Computed values

Calculations on the (001) facet of plutonium antimonide (Fm-3m) (thickness t = 6.1 Å) with r2SCAN yield a magnetization M of 2.50 μB/atom.
With vdW-DF2, we obtain for Cr2TaNbF12 (I4/mmm) a magnetization M of 0.25 μB/atom.
With HSE06, we obtain for NpSb (Fm-3m) a magnetization M of 1.97 μB/atom.
With r²SCAN+rVV10, we obtain for the (11-20) surface of NaCrSe2 (R3m) (7.4 Å film) a magnetization M of 0.75 μB/atom.
With r2SCAN, we obtain for the (100) facet of SrCo2Ga2 (I4/mmm) (thickness t = 8.3 Å) a magnetization M of 0.48 μB/atom.
With r2SCAN, we obtain for the (100) surface of AmOCl (P4/nmm) (3.9 Å film) a magnetization M of 2.00 μB/atom.
With PBEsol, we obtain for the (110) facet of VCo4Al5 (P4/mmm) (thickness t = 5.9 Å) (remark: doubtful) a magnetization M of 0.08 μB/atom.
With PBEsol, we obtain for Tb2Ni2Sn (P4/mbm) a magnetization M of 2.42 μB/atom.
Calculations on the (110) surface of Mn2FeSn (F-43m) (8.4 Å film) with rMS-RPBEl yield a magnetization M of 2.52 μB/atom.
With HSEsol, we obtain for a thin film exposing the (010) face of Ir2Pt (about 12 Å thick, with cobalt in place of the outermost iridium) a magnetization M of 0.68 μB/atom.
Calculations on YIr2O6 (P-31m) with LDA (remark: not the ground state) yield a magnetization M of 0.00 μB/atom.
With HSE06, we obtain for a thin film exposing the (100) face of HfZrTa2Si2 (about 8 Å thick, with molybdenum in place of the outermost tantalum) a magnetization M of 0.18 μB/atom.
Calculations on the (110) facet of VMn2Zn (P4/mmm) (thickness t = 8.2 Å) with PBEsol (remark: doubtful) yield a magnetization M of 0.92 μB/atom.
With r2SCAN, we obtain for the (110) facet of Cs2MnCl6 (Fm-3m) (thickness t = 7.2 Å) a magnetization M of 0.33 μB/atom.
With vdW-DF2, we obtain for a 2D sheet of vanadium(IV) telluride (R3m) (2 layers thick) a magnetization M of 0.32 μB/atom.
With PBEsol, we obtain for a thin film exposing the (001) face of manganese(IV) oxide (about 10 Å thick, with selenium in place of the outermost oxygen) a magnetization M of 0.99 μB/atom.